* isolated neutral Be–Xe atom pair, lowest electronic state found: scalar-relativistic r2SCAN ε_HOMO(R = 0.9 Å) -2.52 eV, ε_HOMO(R = 1 Å) -2.47 eV, ε_HOMO(R = 1.1 Å) -2.43 eV, ε_HOMO(R = 1.2 Å) -3.21 eV, ε_HOMO(R = 1.3 Å) -3.23 eV, ε_HOMO(R = 1.4 Å) -3.24 eV
* isolated neutral Y–I atom pair, lowest electronic state found: scalar-relativistic r2SCAN ε_HOMO(R = 0.35 Å) -4.54 eV, ε_HOMO(R = 0.4 Å) -3.98 eV, ε_HOMO(R = 0.45 Å) -4.03 eV, ε_HOMO(R = 0.5 Å) -4.54 eV, ε_HOMO(R = 0.6 Å) -4.51 eV, ε_HOMO(R = 0.7 Å) -3.85 eV